DFT results

Calculations on Na7GaCr10O20 (R3m) with r2SCAN+U yield a density of 4.54 g/cm³.
With vdW-DF3-opt2, we obtain for trigonal Ge2Sb2Te5 a magnetic moment of 0.00 μB/atom.
Calculations on Ga3CrTe6 (P2_1/m) with r2SCAN+rVV10 yield a density of 5.62 g/cm³, an energy above competing phases of 35 meV/atom and a cohesive energy of 3.15 eV/atom.
Calculations on Bi2TeSe5 (I4/mmm) with r2SCAN+rVV10 yield a computed band gap of 0.00 eV.
Calculations on Zn4MoN4 (P-43m) with r2SCAN meta-GGA yield a magnetic moment of 0.00 μB/atom.
With AMSET (on r2SCAN's bands), we obtain for MgGa2SiAs4 (I-42m) (light: sun, lifetime: 1, gap: HSE06, bands: semilocal) a mobility of electrons in the cell of 1431.5 cm²/(V s) and a mobility of holes in the cell of 222.0 cm²/(V s).
Calculations on ordered In0.25Ga0.75N (P6_3mc) with r2SCAN meta-GGA yield a formation energy of -0.49 eV/atom.
With r2SCAN+U, we obtain for orthorhombic LaVO3 a density of 6.51 g/cm³ and an energy above competing phases of -61 meV/atom.
Calculations on ScInSe3 (F222) with r2SCAN+rVV10 yield a volume of 24.9 Å³/atom.
With r2SCAN+rVV10, we obtain for BiNi2MoO4NF2 (Cm) a largest atomic moment of 1.59 μB, a magnetisation of 0.00 T and a lead of parallel spins over the best other order of -109 meV per magnetic atom.
With r2SCAN+rVV10, we obtain for In2SbTe5 (C2/m) a volume of 34.9 Å³/atom.
Calculations on FeNbTe2 (P3m1) with r2SCAN+rVV10 yield a largest atomic moment of 1.84 μB, a magnetisation of 0.00 T, a size of the spin polarisation at Fermi level of 0.00 % and a lead of parallel spins over the best other order of -33 meV per magnetic atom.
With spin-polarised G₀W₀@HSE06, we obtain for Ni3Cr4NbO12 (P1) (start: HSE06) a margin from the conduction edge up to the lowest empty d level by G0W0 from HSE06 of 0.00 eV.
Calculations on Li3MnBiTe (R-3m) with r2SCAN+rVV10, by a search for non-collinear orders yield a net moment with spins free to turn of 0.00 μB per formula unit.
Calculations on GdBi3O6 (R-3m) with r2SCAN+rVV10 yield a largest atomic moment of 6.87 μB, a magnetisation of 0.00 T and a lead of parallel spins over the best other order of -2 meV per magnetic atom.
With r2SCAN meta-GGA, we obtain for SrY2ZnO5 (P6_3/mmc) a formation energy of -3.00 eV/atom.
With r2SCAN+U, we obtain for pseudobrookite Sc2TiO5 a magnetic moment of 0.00 μB/atom.
With G0W0 with the Bethe-Salpeter equation (from r2SCAN), we obtain for Sr3Al3TaSi2O14 (P321) a computed optical gap by G0W0 and the Bethe-Salpeter equation of 5.69 eV, an energy of the lowest direct exciton by G0W0 and the Bethe-Salpeter equation of 5.73 eV and a computed binding energy of the exciton that the optical gap counts of 1.84 eV.
Calculations on the (100) surface of WOs (Pmma) with r2SCAN meta-GGA yield a work function of 4.87 eV.
Calculations on RbYO2 (R-3m) with r2SCAN meta-GGA yield a density of 5.02 g/cm³, an energy above competing phases of -115 meV/atom and a cohesive energy of 5.59 eV/atom.
With HSE06 hybrid DFT, we obtain for ZrO2 (I4/m) a computed band gap of 5.85 eV. Experiment gives ZrO2 (phase not stated) a band gap of 5.8 eV.
Calculations on Mn22IrB6 (Fm-3m) with r2SCAN meta-GGA yield a formation energy of -0.19 eV/atom.
Calculations on GeMoSe5 (P-1) with r2SCAN+rVV10 yield a formation energy of -0.41 eV/atom.
With DFT (PBEsol), we obtain for SmS (Fm-3m) a PBEsol gap of the bands other than f, at the valence in the Hubbard-I limit of 0.0 eV.
With r2SCAN meta-GGA, we obtain for BaSrIn2Se5 (Cmcm) a density of 4.75 g/cm³, an energy above competing phases of 126 meV/atom and a cohesive energy of 3.75 eV/atom.
With HSE06+D3, we obtain for PtGa2SiS6 (P-1) a computed band gap of 1.43 eV.
Calculations on the (112) surface of Fe4Pt3Ga (I4/mmm) with r2SCAN meta-GGA yield a work function of 4.76 eV.
With r2SCAN+U, we obtain for CoGaGeO5 (Cc) a computed band gap of 2.43 eV.
With HSE06 hybrid DFT, we obtain for BiNiO2F (Cm) a mean altermagnetic splitting in HSE06 of 0.072 eV.
With r2SCAN+rVV10, we obtain for Mn2InTiTe5 (P3) a largest atomic moment of 4.30 μB, a magnetisation of 0.00 T, a size of the spin polarisation at Fermi level of 1 % and a lead of parallel spins over the best other order of -233 meV per magnetic atom.
Calculations on Na4Li2Co2O5 (P4_2/mnm) with HSE06 hybrid DFT yield a computed band gap of 3.25 eV.
With r2SCAN meta-GGA, we obtain for Nb2Fe (I4/mmm) a computed band gap of 0.00 eV.